According to PBEsol, tetragonal LiMgPdCu in P4/nmm has a formation energy per atom of -0.28 eV/atom. At the r2SCAN level, trigonal BeTiN2 in P-3m1 shows a mean atomic volume of 8.8 Å3/atom. According to r2SCAN, a neutral K vacancy defect (Vac_{K}) in rhombohedral K4MgTe3O12 in R-3m has an E_vac (least electronegative species) of 4.09 eV and a ΔM_tot per vacancy of 0.95 Bohr magnetons. According to r2SCAN+D4, triclinic P2Br3Cl4 in P-1 has a formation energy per atom of -0.62 eV/atom.